First-principles data

AlN(10-10) with 1 ML of OH on Al and 1 ML of H on N (1 ML = one per top-layer atom of that element), O atom (bonded to Mo; one of 2 alike) of intact adsorbed MoO2Cl2, adsorption density 1.08 nm⁻² by PBEsol ΔSCF on r²SCAN+rVV10 geometries (remark: not checked against measurements; the surface is metastable, as it has a lower form) → O 1s core-level shift (CLS) from the line of O bound to Mo in gas-phase MoO2Cl2 -2.70 eV
amorphous HfO2/monolayer WS2 stack, O atom (bonded to 3 Hf at 2.00 to 2.30 Å; 3.5 Å from the defect's centre; 6.7 Å into the amorphous HfO2 from the interface) at an O vacancy (charge +2; 6.2 Å into the amorphous HfO2 from the interface) in a stack by PBEsol ΔSCF on HSE06+D3(BJ) geometries (remark: atoms' shifts narrowly missed their lab check; one small model of the interface; includes a wider rearrangement of the stack) → O 1s chemical shift relative to the same atom in the absence of the defect 0.84 eV, contribution of initial-state effects to the oxygen 1s XPS shift compared with the same atom without the defect 0.81 eV, ΔEB^final(O 1s), screening term only, vs. the same atom without the defect 0.03 eV
amorphous 2:3:1 indium-gallium-zinc oxide, O atom (neighbours Ga at 1.84 Å (which has 4 O), Ga at 2.06 Å (5 O), In at 2.38 Å (6 O), In at 2.45 Å (6 O); 2.3 Å from the defect) at an O vacancy with one H 5.5 Å away (charge +1; as H on metal; the missing O was bonded to 1 In and 2 Ga; the metals nearest to the vacant site are Ga at 1.8 Å, Ga at 2.1 Å, In at 2.3 Å, Ga at 2.8 Å and Ga at 3.3 Å) by HSE06 ΔSCF on r²SCAN geometries (remark: not checked against measurements; a learned potential made the glass; without the cell's charged background, about 0.2 eV higher per unit of positive charge) → O 1s BE shift vs. mean O BE of the defect-free film -0.04 eV
amorphous SiO2 on amorphous InGaZnO4, O atom (bonded to 1 Ga at 1.84 Å, 1 Zn at 2.16 Å and 2 In at 2.22 to 2.44 Å; 2.8 Å from the defect's centre; 3.8 Å into the amorphous InGaZnO4 from the interface) at interstitial O (charge -2; 3.6 Å into the amorphous InGaZnO4 from the interface) in a stack by PBEsol ΔSCF on HSE06 geometries (remark: atoms' shifts narrowly missed their lab check; one small model of the interface; includes a wider rearrangement of the stack) → ΔEB(O 1s) referenced to the average line position inside the a-InGaZnO4 layer without the defect -0.43 eV, ΔE_init(O 1s) relative to the mean binding energy inside defect-free a-InGaZnO4 -0.39 eV, core-hole relaxation contribution to the O 1s chemical shift vs. the defect-free a-InGaZnO4 interior average -0.04 eV
amorphous 4:1:1 indium-gallium-zinc oxide, O atom (neighbours In at 2.19 Å (which has 6 O), In at 2.21 Å (4 O), In at 2.23 Å (6 O), In at 2.23 Å (6 O); 2.85 Å from the defect) at interstitial H (charge -1; as H on metal; nearest metals In at 1.8 Å, In at 3.1 Å, In at 3.4 Å, In at 3.5 Å and In at 3.5 Å) by r²SCAN ΔSCF (remark: not checked against measurements; a learned potential made the glass; usually not the lowest form at this charge; without the cell's charged background, about 0.2 eV higher per unit of positive charge) → O 1s BE shift vs. mean O BE of the defect-free film -0.43 eV
zircon (ZrSiO4), pair made of interstitial hydrogen and a zirconium vacancy (H(i)–V(Zr)), charge -3, atom: O with 1 Si at 1.59 Å and 1 Zr at 2.06 Å, 2.2 Å from the defect by PBEsol ΔSCF on r²SCAN geometries (remark: such values missed their lab check) → O 1s XPS chemical shift relative to the defect-free host -1.94 eV
amorphous HfO2/monolayer MoS2 stack, O atom (bonded to 3 Hf at 2.07 to 2.24 Å; 0.0 Å from the defect's centre; 1.5 Å into the amorphous HfO2 from the interface) at an O dangling bond (backed by three Hf) (charge -1; 1.5 Å into the amorphous HfO2 from the interface) in a stack by r²SCAN ΔSCF on HSE06+D3(BJ) geometries (remark: atoms' shifts narrowly missed their lab check; one small model of the interface) → O 1s chemical shift relative to the same atom in the absence of the defect -2.44 eV
amorphous 1:1:2 indium-gallium-zinc oxide, O atom (neighbours Ga at 1.83 Å (which has 4 O), Zn at 1.92 Å (4 O), Zn at 1.92 Å (4 O); 3.45 Å from the defect) at an O vacancy (charge +2; the missing O was bonded to 4 Zn; nearest metals Zn at 2.2 Å, Zn at 2.5 Å, Zn at 2.6 Å, Ga at 3.3 Å and Ga at 3.6 Å) by r²SCAN ΔSCF (remark: not checked against measurements; a learned potential made the glass; without the cell's charged background, about 0.2 eV higher per unit of positive charge) → O 1s BE shift vs. mean O BE of the defect-free film 0.05 eV
SiO2/Si(001), O atom (bonded to 2 Si at 1.61 to 1.62 Å with an angle of 138°; 3.8 Å from the defect's centre; 0.3 Å into the Si from the interface) at C on Si's site with added H (charge 0; spin moment 1 μB; 3.7 Å into the Si from the interface) in a stack by PBEsol ΔSCF on HSE06 geometries (remark: atoms' shifts narrowly missed their lab check; one small model of the interface; the mean of any spin-split line) → O 1s chemical shift relative to the same atom in the absence of the defect -0.04 eV
amorphous Ga-Zn oxide (Ga:Zn = 5:1), O atom (neighbours Ga at 1.81 Å (which has 4 O), Ga at 1.88 Å (4 O), Ga at 1.88 Å (5 O)), defect-free, quenched sample 5 by HSE06 ΔSCF on r²SCAN geometries (remark: not checked against measurements; a learned potential made the glass) → O 1s BE shift vs. mean O BE of the defect-free film 0.18 eV
non-crystalline Ga-Zn oxide of metal composition Ga:Zn = 1:1, O atom (neighbours Ga at 1.83 Å (which has 4 O), Ga at 1.87 Å (4 O), Ga at 2.18 Å (6 O); 2.01 Å from the defect) at an O vacancy (charge +2; the missing O was bonded to 2 Ga and 1 Zn; nearest metals Zn at 1.6 Å, Ga at 2.2 Å, Ga at 2.6 Å, Zn at 3.2 Å and Ga at 3.3 Å) by LAK ΔSCF on r²SCAN geometries (remark: not checked against measurements; a learned potential made the glass; includes a lasting rearrangement of the glass; without the cell's charged background, about 0.2 eV higher per unit of positive charge) → O 1s BE shift vs. mean O BE of the defect-free film 0.41 eV
amorphous SiO2 surface at a coverage of 4.1 OH per nm², O atom (in C4H10AlO; bonded to C and Al; accepting 2 H bonds from O) of the adsorbed product of the step O-H* + AlMe2(OiPr) → O-AlMe(OiPr)* + CH4, adsorption density 0.69 nm⁻² by r²SCAN ΔSCF on r²SCAN+rVV10 geometries (remark: not checked against measurements; one small patch, and a learned potential made the glass; the surface is metastable, as it has a lower form; the product may have lower forms) → BE(O 1s) − BE(O 1s of O bonded to C and Al in AlMe2(OiPr) gas) 0.26 eV, initial-state part of the O 1s shift (relative to O bonded to C and Al in gaseous AlMe2(OiPr)) 1.02 eV, final-state (screening) part of the O 1s shift (relative to O bonded to C and Al in gaseous AlMe2(OiPr)) -0.76 eV
amorphous Al2O3 film on amorphous InGaZnO4, O atom (bonded to 1 S at 1.54 Å, 1 Al at 1.87 Å and 1 In at 2.43 Å; bonded to the added S; at the interface) at an O vacancy with added S (charge +6; 0.9 Å into the amorphous InGaZnO4 from the interface) in a stack by r²SCAN ΔSCF on HSE06 geometries (remark: atoms' shifts narrowly missed their lab check; one small model of the interface; includes a wider rearrangement of the stack; an unsure alignment; atoms move off their sites) → core-level O 1s binding-energy shift (relative to the mean line inside the atom's own layer without the defect) 3.22 eV
uncovered (111) face of palladium, O atom (bonded to 3 Pd of the surface) of reacted O3 (split into O2 (on Pd) and O (on Pd)), adsorption density 0.95 nm⁻² by RPBE ΔSCF on r²SCAN+rVV10 geometries (remark: not checked against measurements; other products may be lower) → O 1s XPS BE shift (ref. O bonded to O in O3 gas, adsorbate-free surface WF added) -6.93 eV
Al2O3 on Ge(001), O atom (bonded to 1 Al at 1.90 Å and 2 Ge at 1.90 to 1.91 Å; 4.2 Å from the defect's centre; 0.6 Å into the amorphous Al2O3 from the interface) at a Ge dangling bond (backed by three Ge) with N in place of the Ge (charge 0; 1.2 Å into the Ge from the interface) in a stack by PBEsol ΔSCF on HSE06 geometries (remark: atoms' shifts narrowly missed their lab check; one small model of the interface) → ΔEB(O 1s) referenced to the average line position inside the a-Al2O3 layer without the defect 0.46 eV, ΔE_init(O 1s) relative to the mean binding energy inside defect-free a-Al2O3 1.88 eV, core-hole relaxation contribution to the O 1s chemical shift vs. the defect-free a-Al2O3 interior average -1.42 eV
uncovered (111) face of iridium, O atom (bonded to 3 Ir of the surface) of the adsorbed product of the step OMe* → O* + CH3* (earlier: OMe is adsorbed alone), adsorption density 0.98 nm⁻² by PBEsol ΔSCF on r²SCAN+rVV10 geometries (remark: not checked against measurements; the product may have lower forms) → core-level O 1s binding-energy shift (relative to O bonded to H and C in gaseous MeOH, after adding the adsorbate-free surface's work function) -3.05 eV